HfZrO4 (Pc), Al on Zr's site next to W on Hf's site, polar orthorhombic phase, Hf and Zr in alternate (001) planes, charge -1, spin 1, about C1 symmetry, nucleus: Zr with 7 O at 2.04 to 2.28 Å, 3.46 Å from the atom with the most spin by DFT-HSE06 (remark: not checked against measurements) -> quadrupole interaction constant eQV_zz/h for zirconium-91 21.8 MHz, asymmetry parameter of the electric-field-gradient (EFG) tensor 0.67
monoclinic ZrO2, (C_O–C_O) defect complex, charge -1, spin 1/2, on the O site with 4 Zr at a mean 2.21 Å and the O site with 3 Zr at a mean 2.09 Å, about C1 symmetry, nucleus: Zr with 6 O at 2.08 to 2.29 Å and 1 C at 2.38 Å, 3.72 Å from the atom with the most spin by PBEsol on HSE06 geometries (remark: not checked against measurements; this charge is never the stable one) -> quadrupole interaction constant eQV_zz/h for zirconium-91 -32.3 MHz